Simulation summary

r2SCAN, static, by perturbation theory predicts that LiPbF3 (lithium lead fluoride) (R3c, rhombohedral) has a static powder SHG coefficient of 1.51 pm/V and a directional maximum of static d_SHG for like polarizations of 2.14 pm/V.
r2SCAN, static, by perturbation theory gives NaZnVO4 (sodium zinc vanadium oxide) (Pc, monoclinic) a static powder SHG coefficient of 3.36 pm/V and a directional maximum of static d_SHG for like polarizations of 5.14 pm/V.
PBE, static, by perturbation theory predicts that LiBH4 (P3m1, trigonal) has a static powder SHG coefficient of 0.28 pm/V and a static SHG d_max (parallel polarizations) of 0.41 pm/V.
r2SCAN, static, by perturbation theory predicts that Li2ZrTeO6 (R3) has a static powder SHG coefficient of 1.68 pm/V and a directional maximum of static d_SHG for like polarizations of 2.98 pm/V.